Calculated properties

tetragonal Cd2SO (space group No. 115) was studied in r²SCAN0 (remark: doubtful: it includes the strain energy of another functional's geometry), where its energy of mixing ΔE_mix (reference states: CdS and CdO, both in space group F-43m) equals 62.65 meV/atom.